DFT results

Within PBEsol, cubic diiridium phosphide (Ir$_2$P) (space group Fm$\bar{3}$m, No. 225) is found to have an enthalpy of formation of -0.43 eV per atom. Within LDA (VWN), Na4LiF5 (space group I4/mmm) is found to have a computed min. direct gap of 5.783 eV. orthorhombic ordered W$_{0.5}$Mo$_{0.5}$O$_3$ (space group Pmm2, No. 25) (+1.5% [001] uniaxial strain) was studied in LDA, where its E$_{strain}$ equals 2.015 meV/atom and its uniaxial stress (tension positive) equals 2.925 GPa. Within PBE, rhombohedral Nb$_2$CN (space group R$\bar{3}$m, No. 166) (+1.6% [0001] uniaxial strain) is found to have a lattice constant a of 3.142 Å, a lattice parameter c of 15.75 Å, a theoretical density of 7.838 g/cm3, a ⟨d$_{NN}$⟩ of 2.210 Å, a shortest bond length from Nb to its first coordination sphere of 2.181 Å and a longest Nb–neighbour distance in the first coordination sphere of 2.300 Å. MgZnTe2 (space group P3m1) was studied in PBEsol (remark: doubtful), where its mean electronic dielectric constant ε$_∞$ equals 7.270. Within PBEsol, ZrTi3Si4 (space group Pmm2) (remark: doubtful: it includes the strain energy of another functional's geometry) is found to have an enthalpy of formation of -0.59 eV per atom. hexagonal CsK$_2$ (space group P6$_3$/mmc, No. 194) (biaxially strained by -3% in the (0001) plane) was studied in LDA, where its volume per atom equals 70.9 Å³ per atom. Within PBEsol, orthorhombic ordered IrGe$_{0.25}$Si$_{0.75}$ (space group Pmc2$_1$, No. 26) is found to have an enthalpy of formation of -0.62 eV per atom.